Computed values

## Cs3Bi2Cl9 (P321), Cd substituting for Bi, 1 in 4
DFT (PBEsol) results
lattice parameter a: 7.473 Å
c: 9.365 Å
mean dopant–neighbour distance over the 6 closest atoms: 2.606 Å
relative change in volume per atom: -4.226 %

## CsKCd2Sb2 (P-3m1, No. 164), Ag on the Cd site, substituted fraction x = 1/8
DFT (r2SCAN) results
lattice parameter a: 4.822 Å
c: 11.15 Å
mean dopant–neighbour distance over the 3 closest atoms: 2.739 Å
relative change in volume per atom: -0.513 %

## H2P2ZrO6, N on the O site in a sheet, substituted fraction x = 1/18
DFT (r2SCAN) results
lattice parameter a: 5.473 Å
thickness d from the bottommost to the topmost atom: 6.132 Å
mean dopant–nearest-neighbour distance: 1.606 Å
areal strain based on area per atom: 0.519 %

## Hf3Si2 (P4/mbm, No. 127)
DFT (r2SCAN) results
lattice parameter a: 6.999 Å
c: 3.661 Å
experiment: a = 7, c = 3.671 Å (U3Si2 type)

## Ga3Al2BAs6 (P1, No. 1), Si on the Al site (site 1 of 2), substituted fraction x = 1/4
DFT (r2SCAN) results
lattice parameter a: 3.920 Å
lattice parameter b: 6.781 Å
c: 10.32 Å
mean dopant–neighbour distance over the 4 closest atoms: 2.411 Å
relative change in volume per atom: -0.066 %

## CdI2-type ZrTe2
r2SCAN+D3(BJ) results
lattice parameter a: 3.980 Å
c: 6.727 Å
experiment: a = 3.95, c = 6.63 Å (octahedral coordination)

## Pt5Cu (P4/mmm)
DFT (r2SCAN) results
lattice parameter a: 2.768 Å
c: 11.50 Å
crystallographic density Dx: 19.58 g/cm^3
average distance from each atom to its closest neighbor: 2.703 Å
minimum nearest-neighbour distance: 2.638 Å

## braggite PdPt3S4, As on the S site, substituted fraction x = 1/16
DFT (r2SCAN) results
lattice parameter a: 6.449 Å
c: 6.665 Å
mean dopant–neighbour distance over the 4 closest atoms: 2.398 Å
relative change in volume per atom: 0.975 %

## Na3Ag3Mn3Te5S (P31m, No. 157), intermediate pair configuration
hybrid DFT (HSE06) results
remark: not the ground state
lattice parameter a: 7.833 Å
c: 15.31 Å
shortest S···S pair distance d_min: 7.655 Å

## ordered CdS0.125Te0.875 (Amm2, No. 38)
DFT (r2SCAN) results
lattice parameter a: 9.196 Å
lattice parameter b: 9.194 Å
c: 12.83 Å

## Ca2Pt4AgGa3 (P-4m2)
DFT (r2SCAN) results
lattice parameter a: 4.102 Å
c: 11.22 Å

## Sr2HgAsSb (Cmc21, No. 36)
hybrid DFT (HSE06) results
lattice parameter a: 4.605 Å
lattice parameter b: 16.99 Å
c: 7.998 Å
crystallographic density Dx: 6.076 g/cm^3
average distance from each atom to its closest neighbor: 2.937 Å
minimum nearest-neighbour distance: 2.754 Å

## CdZn5S4Te2 (P3m1, No. 156), Bi on the Te site (site 1 of 2), substituted fraction x = 1/8
DFT (r2SCAN) results
lattice parameter a: 4.028 Å
c: 20.04 Å
mean dopant–neighbour distance over the 4 closest atoms: 2.621 Å
relative change in volume per atom: 0.074 %

## Y4AsSe3 (Pm-3m, No. 221)
DFT (PBEsol) results
lattice parameter a: 5.702 Å

## In2GaAl3P6 (Pm), Ge substituting for In (site 2 of 2), 1 in 4
DFT (r2SCAN) results
lattice parameter a: 6.894 Å
lattice parameter b: 3.935 Å
c: 9.649 Å
mean dopant–neighbour distance over the 4 closest atoms: 2.438 Å
relative change in volume per atom: -1.304 %

## ordered Cd0.5Zn0.5Te (P1, No. 1), Mn on the Zn site (site 3 of 4), substituted fraction x = 1/8
DFT (r2SCAN) results
lattice parameter a: 4.468 Å
lattice parameter b: 8.645 Å
c: 13.94 Å
mean dopant–neighbour distance over the 4 closest atoms: 2.735 Å
relative change in volume per atom: 0.687 %